Task: estimate the r2SCAN result for a neutral Pd vacancy (8-fold site) in HfTi3Pd2 [P4mm] (24-atom cell).
Answer: mean radial shift ⟨Δr⟩ of the defect's first neighbours (negative if inward) -0.077 Å and maximum displacement of a host atom from its unrelaxed position 0.083 Å

Q: What does PBEsol give for wurtz-stannite AgCd$_{2}$GaSe$_{4}$?
A: The m$_{e}$* is 0.05 mₑ.

Task: estimate the HSE06 result for the La$_{4}$Ag$_{2}$O(100) surface [No. 139] (12.4 Å thick layer).
Answer: density of electronic states g(E) within roughly 0.2 eV on either side of the Fermi level 0.866 states/eV per atom

Task: estimate the HSE12s result for the Ta$_{3}$Pd(100) surface [No. 65] (3.4 Å thick layer).
Answer: density of electronic states g(E) within roughly 0.2 eV on either side of the Fermi level 0.828 states/eV per atom

Q: What does HLE17 give for a neutral Ta-site vacancy (next to 3 C and 3 N) in Ta$_{5}$C$_{2}$N$_{3}$ [No. 187] (calculated in a cell of 40 atoms)?
A: The density of electronic states g(E) within roughly 0.4 eV on either side of the Fermi level is 0.416 states/eV per atom.

Task: estimate the r2SCAN result for a neutral Mg-on-Si antisite defect (5-fold site) in Sr$_{2}$MgPd$_{4}$Si$_{3}$ [No. 115] (calculated in a cell of 40 atoms).
Answer: density of electronic states g(E) within roughly 0.4 eV on either side of the Fermi level 0.466 states/eV per atom

Task: estimate the PET-OMat-S (machine-learned potential) result for a Zn dopant on an In site in InGa$_{3}$N$_{4}$ [No. 160] (1 of 4 replaced).
Answer: substitutional energy 0.3 eV

Q: What does r2SCAN give for a Si dopant on an Al site (next to 1 As, 1 Ga and 2 P) in Ga$_{5}$Al$_{3}$P$_{5}$As$_{3}$ [No. 1] (1 of 6 replaced)?
A: The a is 3.908 Å, the b lattice parameter is 6.763 Å, the unit cell dimension c is 13.21 Å, the mean dopant–neighbour distance over the 4 closest atoms is 2.388 Å and the lattice volume change on a per-atom basis is -0.733 %.

Q: What does BLYP give for the (100) surface of Al3PAs2 [I-4m2] (7.9 Å film) (remark: doubtful: it includes the strain energy of another functional's geometry)?
A: The E$_{surf}$ is 0.7 J m⁻².

Q: What does HSE06 give for the SrMgAu$_{2}$Ga$_{2}$(10-10) surface [No. 164] (15.4 Å thick layer) (remark: doubtful: it includes the strain energy of another functional's geometry)?
A: The E$_{surf}$ is 1.1 J m⁻².

Q: What does PBEsol give for a neutral Co-on-Zr antisite defect in ZrCo$_{5}$ [No. 216] (calculated in a cell of 24 atoms)?
A: The density of electronic states g(E) within roughly 0.4 eV on either side of the Fermi level is 1.327 states/eV per atom, the spin polarisation near the Fermi level is -65.37 %, the net spin magnetic moment per cell is 30.46 μ_B and the maximum atom-resolved spin moment is 1.750 μ_B.

Task: estimate the rVV10 result for the neutral Nb self-interstitial in NbW$_{3}$S$_{3}$Se$_{5}$ [No. 6] (calculated in a cell of 24 atoms) (remark: doubtful: the cells may differ in a second way, such as a distortion that only some of them made, so their differences needn't come from the stated change).
Answer: density of electronic states g(E) within roughly 0.4 eV on either side of the Fermi level 0.333 states/eV per atom

Q: What does PET-MAD-S 1.6 (machine-learned potential) give for Ca$_{2}$TeCl$_{2}$ [No. 164]?
A: The lowest zone-center optical phonon frequency (negative if imaginary) is 109.4 cm^-1.

Task: estimate the PBEsol result for the CrRh$_{5}$(10-10) surface [No. 189] (8.0 Å thick layer).
Answer: E$_{surf}$ 3.1 J m⁻²

Q: What does HSE06 give for the Y$_{4}$SnTe$_{4}$(010) surface [No. 12] (6.4 Å thick layer) (remark: doubtful: it includes the strain energy of another functional's geometry)?
A: The E$_{surf}$ is 0.9 J m⁻².

Task: estimate the r2SCAN+rVV10 result for the (001) surface of ScVO3 [Pnma] (7.5 Å film).
Answer: E$_{vac}$ − E$_{CBM}$ 3.8 eV

Task: estimate the PBEsol result for a neutral Ga-site vacancy in Zr$_{6}$AuGa [No. 200] (calculated in a cell of 32 atoms).
Answer: density of electronic states g(E) within roughly 0.4 eV on either side of the Fermi level 1.007 states/eV per atom

Q: What does r2SCAN give for the (100) surface of Ba2AgSbO6 [I4/m] (11.2 Å film)?
A: The E$_{surf}$ is 1.1 J m⁻².

Task: estimate the vdW-DF2 result for a Hf dopant on a Sc site in ScVO$_{4}$ (scandium orthovanadate) [No. 15] (1 of 4 replaced).
Answer: net spin magnetic moment per cell 1 μ_B and maximum atom-resolved spin moment 0.372 μ_B

Q: What does r2SCAN+D3(BJ) give for HfZr2PtTe8 [P3m1]?
A: The density of electronic states g(E) within roughly 0.4 eV on either side of the Fermi level is 0.231 states/eV per atom.

Task: estimate the r2SCAN result for CaAu$_{2}$Al [No. 166].
Answer: density of electronic states g(E) within roughly 0.4 eV on either side of the Fermi level 0.421 states/eV per atom

Task: estimate the r2SCAN+rVV10 result for the Ag$_{2}$GeSSe$_{2}$(010) surface [No. 36] (10.7 Å thick layer).
Answer: E$_{vac}$ − E$_{VBM}$ 5.6 eV

Task: estimate the LDA result for a neutral Li-site vacancy in KLi$_{6}$IrO$_{6}$ [No. 166] (28-atom supercell, elemental reference states).
Answer: formation enthalpy 2.9 eV

Task: estimate the r2SCAN result for the (100) surface of KCuFCl2 [I4/mcm] (13.9 Å film).
Answer: mean NN distance 2.298 Å, film thickness t from the outermost nuclear positions 13.82 Å and closest atom–atom distance 1.940 Å